DFT results

| Crystal | System | Method | Remark | Result |
|---|---|---|---|---|
| α-cristobalite SiO₂(101) surface with 4.9 single silanol groups per nm² | band of the antisymmetric N-C stretch of CH3 bonded to N (mixed with the skeletal bend at Si bonded to C, two N and O; the higher in wavenumber of 2 such; one mode per cell) at the reacting site after the step O-H* + SiMe2(NMe2)2 → O-SiMe(NMe2)2* + CH4, simulation cell of 1.6 nm² | r2SCAN+rVV10 | the product may have lower forms | d_avg of the bonds involved in the stretching mode 1.449 Å; Cartesian interatomic force constant along the bond 21.5 eV/Å²; relative weight of the specified vibration in the band 63 % |
| clean Si(001)-2×1 | band of the Si-Sn stretch of SnH3 bonded to Si (mixed with the motion of the slab's own bonds; one mode per cell) at the reacting site after the step SnH4(g) → SnH3* + H* (at the two atoms of one dimer (bare Si and bare Si)), 2.4 nm² cell | r2SCAN+rVV10 | the product may have lower forms | d_avg of the bonds involved in the stretching mode 2.569 Å; Cartesian interatomic force constant along the bond 7.3 eV/Å² |
| β-Si₃N₄(0001) surface terminated with 6.0 NH₂ and 6.0 NH per nm² | band of the Si-N stretch of NH2 bonded to Si (mixed with the motion of the slab's own bonds; 3 modes per cell) at the reacting site before the step N-H* + Hf(NEtMe)4 → N-Hf(NEtMe)3* + HNEtMe, simulation cell of 1.5 nm² | PBEsol | - | d_avg of the bonds involved in the stretching mode 1.732 Å |